{"formula": "Rb2TeO3", "sg": "C2/m", "xc": "DFT-r2SCAN", "hole effective mass at 15° from the normal to the ab plane [mₑ]": 3.2, "hole effective mass at 15 degrees from the crystallographic a direction [mₑ]": 8.0, "mh* (∥ b) [mₑ]": 16}
{"formula": "trigonal Ac2 F2 S1 Se1", "sg": "P3̄m1", "xc": "DFT-r2SCAN", "m* of holes parallel to the (001) plane [mₑ]": 1.3, "effective hole mass along the crystallographic c axis [mₑ]": 0.66}
{"formula": "Eu3FeO6", "sg": "Cmc21", "xc": "r2SCAN+U", "hole effective mass along the a axis [mₑ]": 1.7, "mh* (∥ b) [mₑ]": 6.0, "effective hole mass along the crystallographic c axis [mₑ]": 7.9}
{"formula": "orthorhombic Cs1 Cu3 Lu2 Se5", "sg": "Cmcm", "xc": "DFT-r2SCAN", "hole effective mass along the a axis [mₑ]": 0.59, "effective hole mass along the crystallographic c axis [mₑ]": 1.1, "mh* (∥ b) [mₑ]": 2.1}
{"formula": "NaFeP2O6F2", "sg": "P21/c", "xc": "r2SCAN+U", "hole effective mass at 2 degrees from the crystallographic a direction [mₑ]": 8.3}
{"formula": "CdZrBr6", "sg": "P-31c", "xc": "r2SCAN+rVV10", "m* of holes parallel to the (001) plane [mₑ]": 3.0, "effective hole mass along the crystallographic c axis [mₑ]": 4.9}
{"formula": "double perovskite Sr₂InTaO₆", "xc": "DFT-r2SCAN", "effective mass of holes at 27° to the c-axis [mₑ]": 2.9, "hole effective mass at 27° from the normal to the bc plane [mₑ]": 3.1, "mh* (∥ b) [mₑ]": 3.4}
{"formula": "tetragonal Ba1 Te3", "sg": "P4̄2₁m", "xc": "r2SCAN+rVV10", "m* of holes parallel to the (001) plane [mₑ]": 1.2, "effective hole mass along the crystallographic c axis [mₑ]": 1.6}
{"formula": "tetragonal Bi2 Co1 Fe1 O6", "sg": "P4mm", "xc": "r2SCAN+U", "m* of holes parallel to the (001) plane [mₑ]": 1.0}
{"formula": "monoclinic Ba2 O6 Pu1 Tl1", "sg": "C2/m", "xc": "DFT-r2SCAN", "mh* (∥ b) [mₑ]": 1.5, "hole effective mass at 18° from the normal to the bc plane [mₑ]": 1.9, "effective mass of holes at 18° to the c-axis [mₑ]": 7.8}
{"formula": "4H-BaMnO₂", "xc": "r2SCAN+U", "mh* (∥ b) [mₑ]": 11, "effective hole mass along the crystallographic c axis [mₑ]": 35, "hole effective mass along the a axis [mₑ]": 44}
{"formula": "trigonal Cl6 Cr1 Na1 Pb1", "sg": "P3̄1c", "xc": "r2SCAN+U+rVV10", "m* of holes parallel to the (001) plane [mₑ]": 6.3, "effective hole mass along the crystallographic c axis [mₑ]": 8.4}
{"formula": "Zn2SiO5", "sg": "Imm2", "xc": "DFT-r2SCAN", "hole effective mass along the a axis [mₑ]": 3.9, "mh* (∥ b) [mₑ]": 20, "effective hole mass along the crystallographic c axis [mₑ]": 45}
{"formula": "rhombohedral Nd6 O12 W1", "sg": "R3̄", "xc": "DFT-r2SCAN", "m* of holes parallel to the (001) plane [mₑ]": 2.8, "effective hole mass along the crystallographic c axis [mₑ]": 9.9}
{"formula": "monoclinic Ba2 Np1 O6 Ta1", "sg": "C2/m", "xc": "DFT-r2SCAN", "hole effective mass at 19° from the normal to the ab plane [mₑ]": 8.1, "mh* (∥ b) [mₑ]": 25}
{"formula": "monoclinic MoO₂(HPO₄)·H₂O", "sg": "P2₁/m", "xc": "r2SCAN+rVV10", "mh* (∥ b) [mₑ]": 1.7, "out-of-plane hole effective mass (⊥ ab) [mₑ]": 26}
{"formula": "Tl2BiAuCl6", "sg": "P1", "xc": "r2SCAN+rVV10", "effective hole mass 12° away from the [011̄] direction [mₑ]": 0.59, "hole effective mass at 10 degrees from the crystallographic a direction [mₑ]": 1.0, "effective hole mass 13° away from the [111] direction [mₑ]": 4.5}
{"formula": "monoclinic In1 Te2 Y1", "sg": "P2/m", "xc": "r2SCAN+rVV10", "effective mass of holes at 8° to the c-axis [mₑ]": 0.24, "mh* (∥ b) [mₑ]": 0.36, "hole effective mass at 8° from the normal to the bc plane [mₑ]": 1.6}
{"formula": "K2Ce(PO4)2", "sg": "I41/amd", "xc": "DFT-r2SCAN", "m* of holes parallel to the (001) plane [mₑ]": 2.0, "effective hole mass along the crystallographic c axis [mₑ]": 6.2}
{"formula": "rhombohedral Li3 O8 Pt1 Tl3", "sg": "R3̄m", "xc": "DFT-r2SCAN", "m* of holes parallel to the (001) plane [mₑ]": 3.9, "effective hole mass along the crystallographic c axis [mₑ]": 3.6}
{"formula": "trigonal Cs1 F6 Li1 Ru1", "sg": "P312", "xc": "DFT-r2SCAN", "m* of holes parallel to the (001) plane [mₑ]": 44}
{"formula": "orthorhombic Cl1 La1 Nb2 O6", "sg": "Pnma", "xc": "DFT-r2SCAN", "hole effective mass along the a axis [mₑ]": 2.9, "effective hole mass along the crystallographic c axis [mₑ]": 8.4, "mh* (∥ b) [mₑ]": 22}
{"formula": "Cs2UO2F4", "sg": "C2/m", "xc": "DFT-r2SCAN", "m*h (∥ [101]) [mₑ]": 8.5, "mh* (∥ b) [mₑ]": 28}
{"formula": "monoclinic Cr2 Pu1 Rb3 Se6", "sg": "C2/m", "xc": "r2SCAN+rVV10", "effective hole mass 17° away from the [101] direction [mₑ]": 4.3, "effective hole mass 7° away from the [101̄] direction [mₑ]": 14, "mh* (∥ b) [mₑ]": 14}